Computed values

crystal	space group	case	theory	remark	result
HfO2	-	recoiling O atom, monoclinic baddeleyite structure, axes a < b < c, β = 99°, bonded to 4 Hf, 192-atom cell at 0 K, kicked along [-1 0.34 0.28], 20° from pointing at a bonded neighbour, on a line that passes 0.7 Å from the Hf atom 2.0 Å ahead, one trajectory after a recoil of 29.7 eV	PBEsol on r²SCAN geometries	not checked against measurements; the pseudopotentials are a few % off in the closest collision	potential energy over the perfect crystal's (at the trajectory's highest frame) 21.10 eV
AlN	P63mc, hexagonal	nitrogen recoil atom, hexagonal wurtzite lattice, struck atom bound to 4 aluminum atoms, cell of 192 atoms at 0 K, a single 51.4 eV recoil in the [0.11 0.08 -0.19 -1] direction, 10° from heading straight for a bonded atom, initial line of flight missing the aluminum atom 1.9 Å ahead by 0.3 Å	r²SCAN molecular dynamics	-	potential energy over the perfect crystal's (at 294.3 fs) 20.47 eV
Si2N2O	-	oxygen recoil atom, sinoite structure, c < b < a, PKA bonded to 2 Si, 200-atom supercell, 0 K, recoil away from a neighbor about 3° off their bond axis, 29° from the direction to a bonded neighbor, 99° from the c axis, impact parameter 0.5 Å with the N atom 2.7 Å ahead, single trajectory, PKA energy 20.6 eV	r²SCAN molecular dynamics	-	potential energy over the perfect crystal's (at 28.94 fs) 13.64 eV; potential energy over the perfect crystal's (at 41.24 fs) 16.08 eV; potential energy over the perfect crystal's (at 62.98 fs) 16.31 eV; potential energy over the perfect crystal's (at 94.5 fs) 14.53 eV; potential energy over the perfect crystal's (at 140.48 fs) 13.63 eV; potential energy over the perfect crystal's (at 210.88 fs) 13.27 eV
Si3N4	-	nitrogen recoil atom, β-Si3N4 structure, PKA off the threefold axes with 3 Si neighbors, 182-atom supercell, 0 K, recoil away from one neighbor at ~3° to that bond axis, 54° from the direction to a bonded neighbor, 93° from the c axis, impact parameter 0.2 Å with the N atom 4.2 Å ahead, single trajectory, PKA energy 20.6 eV	HSE06 on r²SCAN geometries	not checked against measurements	potential energy over the perfect crystal's (at the trajectory's highest frame) 16.47 eV
Si	Fd-3m, cubic	silicon recoil atom, one simulation of a primary knock-on atom with 4 bonds to silicon, 0 K cell of 144 atoms, launched with 13.1 eV roughly 3° off [111] and 3° from head-on toward a bonded neighbor, launch line passing 0.1 Å from the silicon atom 2.4 Å ahead	r²SCAN molecular dynamics	-	potential energy over the perfect crystal's (at 36.44 fs) 5.62 eV; potential energy over the perfect crystal's (at 55.87 fs) 9.43 eV; potential energy over the perfect crystal's (at 84.31 fs) 10.43 eV
GaAs	F-43m, cubic	arsenic recoil atom, E_recoil = 24.8 eV, single run, T = 0 K, N = 144 atoms, CN = 4 (Ga), PKA direction [-0.08 -1 -0.75], 33° off the PKA→Ga bond vector, impact parameter b = 0.6 Å to As 4.0 Å ahead	r²SCAN molecular dynamics	-	potential energy over the perfect crystal's (at 674.97 fs) 15.79 eV; potential energy over the perfect crystal's (at 1012.47 fs) 14.22 eV
SiC	P63mc, hexagonal	silicon recoil atom, 4H polytype, single trajectory of a 24.8 eV PKA on one of the inequivalent sites, coordinated by 4 C, 192-atom supercell at 0 K, recoil direction about 3° from [10-10] and 17° from the direction to a bonded neighbor, impact parameter 0.5 Å with the C atom 1.8 Å ahead	r2SCAN	not checked against measurements	potential energy over the perfect crystal's (at the trajectory's highest frame) 21.50 eV
ordered Si0.5Ge0.5	F-43m, cubic	silicon recoil atom, one simulation of a primary knock-on atom with 4 bonds to germanium, 0 K cell of 144 atoms, launched with 18.8 eV roughly 3° off [100] and 53° from head-on toward a bonded neighbor, launch line passing 1.8 Å from the germanium atom 4.2 Å ahead	PBEsol on r²SCAN geometries	not checked against measurements	potential energy over the perfect crystal's (at the trajectory's highest frame) 13.32 eV
Al2O3	-	aluminum recoil atom, corundum structure, PKA coordinated by 6 O, 190-atom supercell at 0 K, recoil direction [0.57 0.43 -1 -0.31], 3° from the direction to a bonded neighbor, impact parameter 0.1 Å with the O atom 1.9 Å ahead, single trajectory, PKA energy 39.1 eV	RPBE on r²SCAN geometries	not checked against measurements	potential energy over the perfect crystal's (at the trajectory's highest frame) 26.33 eV
MgO	Fm-3m	recoiling Mg atom, bonded to 6 O, 184-atom cell at 0 K, kicked along [-1 -0.15 0.14], 12° from pointing at a bonded neighbour, on a line that passes 0.4 Å from the O atom 2.0 Å ahead, one trajectory after a recoil of 81 eV	RPBE on r²SCAN geometries	not checked against measurements	potential energy over the perfect crystal's (at the trajectory's highest frame) 57.76 eV
Ge	Fd-3m, cubic	germanium recoil atom, E_PKA = 51.4 eV, one run, T = 0 K, 144 atoms, CN = 4 (Ge), initial velocity along [-0.04 -0.73 1], 35° off the PKA→bonded neighbor vector, impact parameter b = 0.6 Å to Ge 4.0 Å ahead	PBEsol on r²SCAN geometries	not checked against measurements	potential energy over the perfect crystal's (at the trajectory's highest frame) 30.21 eV
SiO2	-	oxygen recoil atom, α-quartz type, 2-fold Si coordination, 180 atoms per supercell, 0 K, a single 39.1 eV knock-on event about 3° off [11-20], at 22° to the vector to a bonded atom, aimed 0.3 Å wide of the O atom 4.9 Å downrange	r2SCAN	not checked against measurements	potential energy over the perfect crystal's (at the trajectory's highest frame) 28.03 eV